Compound	Case	Method	Remark	Result
clean (001)-oriented monoclinic HfO$_{2}$ surface	surface O atom (bonded to 2 Hf, and to Mo of the adsorbate; level with the adsorbate-free surface's top heavy atom) beside intact adsorbed MoO2Cl2, 0.95 nm⁻² coverage	r2SCAN ΔSCF on r2SCAN+rVV10 geometries	its lab check passed, but had no case like this; the surface is metastable, as it has a lower form; partly dissociated, with a bond stretched by over 18%; at best metastable, as a reacted form is lower; a bond of the surface opens	O 1s XPS binding energy referred to the vacuum level of the surface before adsorption and calibrated to a single measured peak 535.38 eV; O 1s chemical shift referenced to the substrate's own O 1s line -0.67 eV; initial-state contribution to the O 1s core-level shift relative to the substrate peak -0.70 eV; final-state component of the O 1s CLS (referenced to the substrate line) 0.03 eV
silanol-terminated SiO$_{2}$ (α-cristobalite, (101) face) with 4.9 single ≡Si–OH sites per nm²	surface O atom (bonded to Si, and to Hf of the adsorbate; 0.2 Å above the adsorbate-free surface's top heavy atom) beside the adsorbed product of the step O-Hf(MeCp)2(OMe)* + H → O-Hf(MeCp)2* + MeOH (earlier: Hf(MeCp)2Me(OMe) binds at O-H and loses Me as CH4), 0.61 nm⁻² coverage	HSE06 ΔSCF on r2SCAN+rVV10 geometries	its lab check passed, but had no case like this; the product may have lower forms	O 1s XPS binding energy referred to the vacuum level of the surface before adsorption and calibrated to a single measured peak 536.32 eV; O 1s chemical shift referenced to the substrate's own O 1s line -1.63 eV
a-Al$_{2}$O$_{3}$ (7.2 OH/nm²)	O atom (bonded to O and Al of the surface) of reacted atomic O (turned into HO2 (with OH from the slab, on Al)), 0.90 nm⁻² coverage	PBEsol ΔSCF on r2SCAN+rVV10 geometries	one small patch, and a learned potential made the glass; the surface is metastable, as it has a lower form; other products may be lower; less sure, as electrons probably drifted into a level that the hole pulls down	O 1s XPS binding energy referred to the vacuum level of the surface before adsorption and calibrated to a single measured peak 537.40 eV; O 1s chemical shift referenced to the substrate's own O 1s line 1.36 eV
NH$_{2}$/H-terminated Si(100)-(2×1) (one of each per dimer, all NH$_{2}$ on the same side of the dimer row)	O atom (in Cl2MoO; bonded to Mo) of reacted MoO2Cl2 (split into Cl2MoO (on N) and O (on Si)), 0.85 nm⁻² coverage	PBEsol ΔSCF on r2SCAN+rVV10 geometries	its lab check passed, but had no case like this; other products may be lower	O 1s XPS binding energy referred to the vacuum level of the surface before adsorption and calibrated to a single measured peak 535.12 eV